Calculated properties

We ran HSE06 on the (010) facet of monoclinic Cd₅Se₂Te₃ in Cm, no. 8 (6.9 Å thin film) and found that its IP is 5.96 eV.
We ran PW91 on the (0001) surface of GaAlO3 in R-3 (17.7 Å film) and found that its electron affinity χ is 2.81 eV.
We ran HSE06 on a sheet of GeSb2S2Te2 in R3m (1 layer) and found that its IP is 5.19 eV.
We ran LAK on V_Ru (q = 0) in tetragonal TaRuN in P4/nmm, no. 129 (24-atom supercell) and found that its DOS within ~0.4 eV of EF is 0.433 states/eV per atom.
When a film with its surfaces parallel to the (111) planes of LiAl₃ (≈12 Å thick, Al → Mg substitution at the outermost Al sites) is calculated with GGA-PBEsol, the vacuum work function is 3.89 eV.
When the (112̄0) facet of rhombohedral GeSi₃ in R3m, no. 160 (film thickness: 5.8 Å, termination: H) is calculated with GGA-PBE, the calculated minimum vertical band gap is 1.514 eV.
When tetragonal CdHgSe₂ in P4̄m2, no. 115 is calculated with Stillinger-Weber (force field), the volume is 27.9 Å³/atom.
We ran PBEsol+D3(BJ) on Bi_Te in trigonal Te in P3₁21, no. 152 (site fraction 1/27) (remark: doubtful: it includes the strain energy of another functional's geometry) and found that its substitution energy E_sub is -0.40 eV.